Bi₆IrO₁₂ (space group R-3)
functional: r²SCAN
net magnetization: 0.00 Bohr magnetons per atom

Ba₇YW₈O₃₂ (space group C2)
functional: B3LYP
remark: the magnetic order is undecided
net magnetization: 0.02 Bohr magnetons per atom

CuCd2BSe4 (space group I-42m)
functional: r2SCAN+rVV10
net magnetization: 0.00 Bohr magnetons per atom

Bi₁₆Sc₁₅NbO₄₈ (space group P1)
functional: r²SCAN
net magnetization: 0.00 Bohr magnetons per atom

RbCr3O8 (space group C2/m)
functional: r2SCAN+rVV10
net magnetization: 0.00 Bohr magnetons per atom

Mn₂NbS₆ (space group C2/m)
functional: r²SCAN
remark: the magnetic order is undecided
net magnetization: 0.00 Bohr magnetons per atom

CaCuIn2 (space group Cmcm)
functional: PBEsol
net magnetization: 0.00 Bohr magnetons per atom

La2Pt4ZnSi3 (space group P-4m2)
functional: r²SCAN
net magnetization: 0.00 Bohr magnetons per atom

Ag₂SiS₃ (space group Cmc2₁)
functional: r2SCAN+rVV10
net magnetization: 0.00 Bohr magnetons per atom

YSi2 (space group Cmcm)
functional: r²SCAN
net magnetization: 0.00 Bohr magnetons per atom

RaSr₃Ti₄O₁₂ (space group P4/mmm)
functional: r²SCAN
net magnetization: 0.00 Bohr magnetons per atom

ScInS₃ (space group P-1)
functional: r2SCAN+rVV10
net magnetization: 0.00 Bohr magnetons per atom